Calculated properties

Formula & Space group & System & Theory & Remark & Result \\
\hline
Ba10Bi4O3 & I4/mmm & (103) surface, ending in Ba over BaO and, on the other side, ending in BaO over Ba & r2SCAN+rVV10 & - & avg. surface energy γ_s 0.56 J/m2; average of the principal surface stresses (mean of both faces, tension positive) 0.4 N/m \\
Ag2Mg5Ba & Immm & (103) surface, Ag termination above BaMg5 & DFT (r2SCAN) & - & workfunction 3.26 eV \\
La5Li5Si4N12 & P-4b2 & Mg dopant on a Li site (MgLi), site 2c at 0 0.5 0 & hybrid DFT (HSE06) & further charges may be stable & (0/+1) thermodynamic transition level above the valence band edge 3.48 eV; (0/+1) thermodynamic transition level below the conduction band edge 0.06 eV \\
MoTaSr2O6 & I4/m & (001) surface, Sr2O2 termination above TaMoO4, from the bulk band edges & hybrid DFT (HSE06) & - & VBM depth below vacuum 2.29 eV \\